Calculated properties

ordered Mg₀.₅Zn₀.₅O (R3m, rhombohedral), at 4 GPa | PBEsol (remark: without LO-TO splitting) | top zone-centre optical mode: 564 cm⁻¹
HfO₈Sn₃ (P2, monoclinic) | PBE (remark: without LO-TO splitting) | top zone-centre optical mode: 709 cm⁻¹
GeMnNiPt (F-43m, cubic) | MACE-MPA-0 (machine-learned potential) (remark: without LO-TO splitting) | top zone-centre optical mode: 201 cm⁻¹
Sc2GaN3 (P-3m1), at 3 GPa | PBE (remark: without LO-TO splitting) | top zone-centre optical mode: 642 cm⁻¹